When AlCoLa2O6 [R-3, #148] is calculated with r2SCAN+U, the calculated bandgap energy is 2.67 eV.
When yttrium(III) selenide (Y2Se3) [Pnma, #62] is calculated with HSE06 hybrid DFT, the calculated bandgap energy is 1.05 eV.